Computed values

We ran r2SCAN meta-GGA on a Zn atom (bonded to 4 O; 3.97 Å from the defect) at an O vacancy (charge 0; the missing O was bonded to 2 In and 1 Ga; nearest metals In at 1.7 Å, In at 1.8 Å, Ga at 2.2 Å, Ga at 2.9 Å and In at 3.4 Å) in low-density a-InGaZnO4 model with ρ = 5.24 g·cm⁻³ (remark: such values missed their lab check; a learned potential made the glass) and found that its quadrupole coupling C_Q of ⁶⁷Zn is 31.0 MHz and its field-gradient asymmetry η is 0.56.